Q: What does ωB97M-V/SMD//B3LYP-D4 with no outer waters give for the TiO(OH)₄²⁻ ion in water solution (distorted tetragonal pyramidal, singlet)?
A: The intrinsic atomic orbital (IAO) charge of the Ti atom is 1.40 e, the mean q_IAO per OH ligand is -0.62 e, the q_IAO(O_oxo) is -0.92 e and the most positive IAO partial charge among the hydrogen atoms is 0.368 e.

Q: What does ωB97M-V/SMD//B3LYP-D4 with no outer waters give for [Ti(C₃H₃O₄)₂(OH)₂(H₂O)] in aqueous solution (distorted octahedral, singlet, ligand bound by 3 carboxyl O, protonated at carboxyl O ×2; ligand, in any protonation state: malonate)?
A: The intrinsic atomic orbital (IAO) charge of the Ti atom is 1.49 e, the mean intrinsic atomic orbital charge per malonate ligand is -0.50 e, the mean q_IAO per OH ligand is -0.32 e, the net charge of the inner-sphere water molecule in the intrinsic atomic orbital basis is 0.16 e and the most positive IAO partial charge among the hydrogen atoms is 0.444 e.

Q: What does ωB97M-V/SMD//B3LYP-D4 with no outer waters give for [TiOCl₂(OH)(H₂O)₂]⁻ dissolved in water (distorted octahedral coordination, spin singlet)?
A: The intrinsic atomic orbital (IAO) charge of the Ti atom is 1.21 e, the ⟨q_IAO⟩ of the Cl ligands is -0.62 e, the q_IAO(O_oxo) is -0.70 e, the mean IAO charge of the aqua ligands is 0.10 e, the intrinsic atomic orbital (IAO) charge of the hydroxo ligand is -0.46 e and the most positive IAO partial charge among the hydrogen atoms is 0.426 e.

Q: What does ωB97M-V/SMD//B3LYP-D4 with no outer waters give for aqueous [Ti(C2H3O2)(OH)3(H2O)] (distorted octahedral, singlet, ligand bound by 2 carboxyl O; ligand, in any protonation state: acetate)?
A: The intrinsic atomic orbital (IAO) charge of the Ti atom is 1.49 e, the intrinsic atomic orbital charge on the acetate ligand is -0.54 e, the mean q_IAO per OH ligand is -0.37 e, the net charge of the inner-sphere water molecule in the intrinsic atomic orbital basis is 0.14 e and the most positive IAO partial charge among the hydrogen atoms is 0.434 e.

Task: estimate the ωB97M-V/SMD//B3LYP-D4 with no outer waters result for aqueous [TiCl2(H2O)4]²⁺ (octahedral, singlet).
Answer: intrinsic atomic orbital (IAO) charge of the Ti atom 1.35 e, ⟨q_IAO⟩ of the Cl ligands -0.24 e, mean IAO charge of the aqua ligands 0.28 e and most positive IAO partial charge among the hydrogen atoms 0.470 e

Task: estimate the ωB97M-V/SMD//B3LYP-D4 with no outer waters result for the TiF₅(OH)²⁻ ion in water solution (singlet octahedral complex).
Answer: intrinsic atomic orbital (IAO) charge of the Ti atom 1.63 e, ⟨q_IAO⟩ of the F ligands -0.62 e, intrinsic atomic orbital (IAO) charge of the hydroxo ligand -0.52 e and most positive IAO partial charge among the hydrogen atoms 0.384 e

Q: What does ωB97M-V/SMD//B3LYP-D4 with no outer waters give for aqueous [Ti(OH)3(H2O)3] (octahedral, doublet)?
A: The intrinsic atomic orbital (IAO) charge of the Ti atom is 1.34 e, the mean IAO charge of the aqua ligands is 0.13 e, the mean q_IAO per OH ligand is -0.58 e, the most positive IAO partial charge among the hydrogen atoms is 0.434 e and the Ti atomic spin density is 0.99.

Task: estimate the ωB97M-V/SMD//B3LYP-D4 with no outer waters result for aqueous [Ti(C5H7NO4)(OH)2(H2O)] (distorted octahedral, singlet, ligand bound by 1 amine N and 2 carboxyl O; ligand, in any protonation state: L-glutamate).
Answer: intrinsic atomic orbital (IAO) charge of the Ti atom 1.46 e, intrinsic atomic orbital charge on the L-glutamate ligand -0.99 e, mean q_IAO per OH ligand -0.32 e, net charge of the inner-sphere water molecule in the intrinsic atomic orbital basis 0.17 e and most positive IAO partial charge among the hydrogen atoms 0.440 e

Q: What does ωB97M-V/SMD//B3LYP-D4 with no outer waters give for [Ti(C₄H₃O₆)(OH)₂(H₂O)]⁻ dissolved in water (distorted octahedral, singlet, ligand bound by 1 alcohol O and 2 carboxyl O, protonated at alcohol O; ligand, in any protonation state: L-tartrate)?
A: The intrinsic atomic orbital (IAO) charge of the Ti atom is 1.48 e, the intrinsic atomic orbital charge on the L-tartrate ligand is -1.91 e, the mean q_IAO per OH ligand is -0.38 e, the net charge of the inner-sphere water molecule in the intrinsic atomic orbital basis is 0.19 e and the most positive IAO partial charge among the hydrogen atoms is 0.443 e.

Q: What does ωB97M-V/SMD//B3LYP-D4 with no outer waters give for [TiCl(OH)₄]⁻ dissolved in water (singlet trigonal-bipyramidal complex)?
A: The intrinsic atomic orbital (IAO) charge of the Ti atom is 1.47 e, the IAO charge on the Cl ligand is -0.72 e, the mean q_IAO per OH ligand is -0.44 e and the most positive IAO partial charge among the hydrogen atoms is 0.408 e.

Task: estimate the ωB97M-V/SMD//B3LYP-D4 with no outer waters result for aqueous [Ti(C4H4O6)(OH)2(H2O)2] (distorted octahedral, singlet, ligand bound by 1 alcohol O and 1 carboxyl O, protonated at alcohol O and carboxyl O; ligand, in any protonation state: L-tartrate).
Answer: intrinsic atomic orbital (IAO) charge of the Ti atom 1.49 e, intrinsic atomic orbital charge on the L-tartrate ligand -1.04 e, mean q_IAO per OH ligand -0.36 e, mean IAO charge of the aqua ligands 0.14 e and most positive IAO partial charge among the hydrogen atoms 0.445 e

Task: estimate the ωB97M-V/SMD//B3LYP-D4 with no outer waters result for [Ti(C₆H₅O₃)(OH)₃(H₂O)] in aqueous solution (distorted octahedral, singlet, ligand bound by 1 carbonyl O and 1 phenolic O; ligand, in any protonation state: maltolate).
Answer: intrinsic atomic orbital (IAO) charge of the Ti atom 1.47 e, intrinsic atomic orbital charge on the maltolate ligand -0.38 e, mean q_IAO per OH ligand -0.41 e, net charge of the inner-sphere water molecule in the intrinsic atomic orbital basis 0.13 e and most positive IAO partial charge among the hydrogen atoms 0.429 e